DFT results

formula, case, functional, remark, O Bader charge (ground state) [e], "final-state partial charge on O from Bader analysis, including the charge of the core hole [e]"
a-InGaZnO₄ (6.9 OH/nm²), "surface O atom (bonded to Zn and Ga, and to Al of the adsorbate; 1.0 Å below the adsorbate-free surface's top heavy atom) beside the adsorbed product of the step O-H* + O-AlMe(OiPr)* → (O)2Al(OiPr)* + CH4 (earlier: AlMe2(OiPr) monomer binds at O-H and loses Me as CH4), coverage 0.86 per nm²", r²SCAN on r²SCAN+rVV10 geometries, "one small patch, and a learned potential made the glass; the surface is metastable, as it has a lower form; the product may have lower forms", -1.43, -0.83